Simulation summary

crystal, case, method, force pulling the Ru back (at 13.97 fs) [eV/Å], force pulling the Ru back (at 25.96 fs) [eV/Å], force pulling the Ru back (at 41.66 fs) [eV/Å], force pulling the Ru back (at 59.2 fs) [eV/Å], force pulling the Ru back (at 77.2 fs) [eV/Å], force pulling the Ru back (at 101.2 fs) [eV/Å]
"ruthenium (0001) (clean starting surface, added oxygen coverage 1.3 nm⁻²)", "recoil ejection of Ru from the surface, kick along the outward normal to the Ru atom, which has 9 Ru-Ru and 1 Ru-O bonds to the surface and lies 1.09 Å below the highest atom, 0.76 nm² cell at 0 K, one trajectory after a recoil of 9.393 eV", r2SCAN molecular dynamics, 3.74, 2.29, 2.58, 2.64, 2.16, 1.80